HSEsol predicts that TaGe₃₈Sb₇I₈ (R3) has a calculated direct band gap of 1.33 eV, a calculated band gap with SOC of 1.17 eV, a D_calc of 6.31 g/cc and an energy relative to the most stable decomposition products of 76 meV atom⁻¹. r²SCAN+rVV10 gives the (001) surface of CuAl3P2Se2 (P-4m2) an electron affinity E_ea calculated with a semilocal XC functional of 3.70 eV and a semilocal ionisation potential IP = E_vac − E_V of 4.85 eV. r²SCAN gives the (31-1) surface of TaBeGa (C2/m) a surface energy of 2.17 J/m². DD-r²SCANH with spin-orbit coupling gives Ba₂Ge₂Se₅ (Pnma) a bandgap difference (lowest direct − fundamental, DD-r2SCANH) of 0.07 eV. HSEsol predicts that the silver zinc indium telluride AgZnInTe₃ (Cm) has a calculated direct band gap of 0.98 eV, a D_calc of 5.97 g/cc and an energy relative to the most stable decomposition products of 14 meV atom⁻¹. r²SCAN+rVV10 gives the barium strontium iridium oxide Ba₂SrIrO₆ (C2/m) a ΔE_f of -2.37 eV atom⁻¹. PBEsol with ACBN0's U's predicts that YCr(BO₃)₂ (R-3) has a ⟨U_p⟩ (ACBN0, most electronegative anion) of 8.2 eV. r²SCAN gives wurtzite BeO (P63mc) a magnetization M of 0.00 μ_B/atom. GGA-PBEsol gives the (131) surface plane of yttrium germanide YGe₂ (Cmmm) a surface energy of 0.86 J/m². r²SCAN+rVV10 gives the lanthanum palladium antimonide La₂PdSb₂ (P6₃mc) a D_calc of 7.18 g/cc, an energy relative to the most stable decomposition products of 1 meV atom⁻¹, a cohesive energy of the solid of 5.06 eV atom⁻¹ and a DOS at the Fermi level of 0.11 per eV per atom. r²SCAN predicts that neutral V_Pt in intermetallic MnPt₄Cu₃ (I4/mmm) (Pt-rich growth conditions) has an energy of formation of 1.75 eV. r²SCAN+rVV10 predicts that LiGa(CO₃)₂ (R-3) has a magnetization M of 0.00 μ_B/atom.